{"formula": "Ca2Ni4InGe3", "sg": "P-4m2", "xc": "r2SCAN meta-GGA", "computed bandgap energy [eV]": 0.0}